Simulation summary

PBEsol gives tetragonal Al3Ru2 [I4/mmm] a density of states within about 0.4 eV of the Fermi level of 0.348 states/eV per atom.
PBEsol predicts that orthorhombic PtV2 [Fmmm] (remark: doubtful: it relaxed to a cell whose proportions differ from the given one's by over 8%) has a density of states within about 0.2 eV of the Fermi level of 1.183 states/eV per atom and a mean Fermi velocity of 2.871 10⁵ m/s.
PBEsol predicts that the (100) surface of CdZn4S5 [Imm2] (7.7 Å film) has an ionization energy of 6.05 eV.
r2SCAN gives C2SiTi3 MAX phase a density of states within about 0.4 eV of the Fermi level of 0.303 states/eV per atom.
PBEsol gives a neutral Rh vacancy defect (Vac(Rh)) (site 1 of 2) in tetragonal PtRh3 [I4/mmm] (32-atom cell, Pt-rich) a defect formation energy of 1.88 eV.
PET-OMat-S (machine-learned potential) predicts that orthorhombic Cu4Nb3Ni8Ta [Fmm2] has a volume of 12.7 Å³/atom.
r2SCAN predicts that tetragonal MoTa5W2 [P4/mmm] has a volume of 17.1 Å³/atom.
HISS predicts that the (110) surface of Rb4KF5 [I4/m] (12.4 Å film) has a computed smallest direct gap of 7.197 eV.
PBEsol+DMFT predicts that hexagonal Cu2Ni7 [P-62m] has a largest lasting moment of a d shell in the paramagnet of 0.326 μB, a largest instantaneous moment of a d shell of 1.040 μB and a mass enhancement of the quasiparticles of 2.284.
PBEsol gives Pb5SnS4Se2 [P-3m1] a lowest optical phonon at the zone centre (negative if imaginary) of 24.95 cm⁻¹.
r2SCAN gives the (001) surface of orthorhombic ScTi3 [Pmmn] (20.9 Å film) a surface energy of 1.72 J/m2.
HSE06 gives the (100) surface of tetragonal AuBa2 [I4/mcm] (3.9 Å film) (remark: doubtful: it includes the strain energy of another functional's geometry) a surface energy of 0.37 J/m2.